DFT results

When a (101)-oriented surface of MgGa2Te4 in I-42m, tetragonal (21.4 Å slab) is calculated with r2SCAN meta-GGA, the electron affinity is 4.41 eV.
When a (100)-oriented surface of FrLiPo in P4/nmm, tetragonal (15.4 Å slab) is calculated with r2SCAN meta-GGA, the electron affinity is 2.07 eV.
When a two-dimensional crystal of orthorhombic silicon diarsenide (thickness of 3 layers) is calculated with PBEsol+D3, the electron affinity is 4.06 eV.
When a (100)-oriented surface of Ca4BiTe2Br in I4/mmm, tetragonal (6.3 Å slab) is calculated with DFT (PBEsol), the electron affinity is 2.95 eV.